Computed values

Within HSE06 on r2SCAN+rVV10 geometries, an α-In2Se3-type monolayer of AlGaSSe2 with Se-Al-S-Ga-Se stacking from the bottom (relaxed from polar initial positions, fourfold metal on the lower side, sixfold on the upper) (remark: not checked against measurements; the polar form has no barrier to reversal; another form is lower than the polar one) is found to have a calculated electronic band gap of 2.17 eV.

Within HSE, F on O's site next to Ti on Mg's site in MgO [Fm-3m] (charge 0, spin 3/2, about Cs symmetry, nucleus: Ti with 5 O at 2.22 to 2.23 Å and 1 F at 2.28 Å, part of the defect and with the most spin) (remark: transition-metal guests' couplings missed their lab check; much of the isotropic part may be the PAW potential's error; the orbital term is left out, and may be large) is found to have a ⁴⁷Ti principal hyperfine coupling constant (smallest in magnitude) of 14.7 MHz, a principal titanium-47 hyperfine parameter of intermediate magnitude of 17.7 MHz, a largest-magnitude principal value of the ⁴⁷Ti hyperfine tensor of 19.1 MHz and a core correction A_1c to the isotropic ⁴⁷Ti HFCC of 38.4 MHz.

InAlP2 (P-4m2) with S on 3.12% of the P sites (6.8×10²⁰ cm⁻³) (ordered alloy, periodic array of neutral dopants, at the undoped r2SCAN lattice, no spin-orbit coupling) was studied in LAK on r2SCAN geometries (remark: the same calculation in HSE06 missed its lab check; the sampled k-points may miss some valleys), where its E_F relative to the VB edge equals 2.564 eV, its electron optical effective mass equals 0.473 m₀ and its unscreened Drude plasma energy equals 1.41 eV.

Within r2SCAN+rVV10, the etch step (*Ge)(*Si)(*SiCl)GeCl + H(g) → (*Ge)(*Si)GeHCl + *SiCl• (H• breaking the Ge-Si dimer bond, from the Ge side) on (100)-oriented Si0.5Ge0.5 with a 2×1 surface whose dimer atoms each carry one Cl (at a site with one Ge that starts bonded to Cl at 2.16, Si at 2.41, Si at 2.47 and Ge at 2.44 Å, whose 2.47 Å bond breaks, 1.22 nm² cell) (remark: this method missed its lab check on barriers; for an etchant aimed at that atom, though a free one may go elsewhere; no saddle was found; one random arrangement of the alloy; semilocal DFT tends to lower or remove radicals' barriers) is found to have an activation barrier with respect to the path's initial configuration of 0.00 eV.

Within rev-vdW-DF2, the surface reaction CH3OH(ads) → CH3O(ads) + H(ads) on Cp-covered Ru(0001) (1.3 Cp nm⁻²) (lateral cell area: 1.59 nm²) (remark: not checked against measurements) is found to have a reaction energy with each species adsorbed separately of -0.68 eV.

NO adsorbed on (110)-oriented Mo precovered with ethylbenzene at 1.7 × 10¹⁴ molecules/cm² (1.75 nm² cell, PhEt: ethylbenzene) was studied in rev-vdW-DF2 (remark: the search may have missed a lower arrangement of the layer), where its q_Bader(ads) equals -1.46 e, its change in surface work function after adsorption equals 0.11 eV and its highest harmonic vibrational frequency of the adsorbate equals 665 1/cm.

Within r²SCAN, migration of the Cr interstitial in ditantalum nitride [#162] is found to have a Bader charge on Cr in the most stable configuration of -0.74 e, a local magnetic moment on Cr in the most stable configuration of 0 μB, a defect relaxation volume in the ground state of 16.0 Å³, a d_min(Cr-N) in the lowest-energy configuration of 2.12 Å and a d_min(Cr-Ta) in the lowest-energy configuration of 2.35 Å.

Within HSE06 on r2SCAN geometries, an O atom (bonded to 2 Ga and 1 Zn; 2.99 Å from the defect) at an O vacancy (charge 0; the missing O was bonded to 2 Ga and 2 Zn; nearest metals Zn at 2.1 Å, Ga at 2.2 Å, Ga at 2.2 Å, Zn at 2.3 Å and Ga at 3.5 Å) in non-crystalline Ga-Zn oxide of metal composition Ga:Zn = 2:1 (remark: such values missed their lab check; a learned potential made the glass) is found to have an oxygen-17 quadrupolar coupling C_Q of 4.49 MHz.